Calculated properties

Within DFT-PBEsol, TiRe4OsN2 (P-6m2) is found to have a total magnetic moment per atom of 0.0 μB/atom.
Within DFT-r2SCAN, Ca2Fe12P7 (P-6, No. 174) (remark: the magnetic order is undecided) is found to have a total magnetic moment per atom of 0.2 μB/atom.
Within DFT-r2SCAN, NaLa5H5S4 (R3m, No. 160) is found to have a total magnetic moment per atom of 0.0 μB/atom.
Within DFT-r2SCAN, lithium magnesium phosphate (LiMgPO4) (Pnma, No. 62) is found to have a total magnetic moment per atom of 0.0 μB/atom.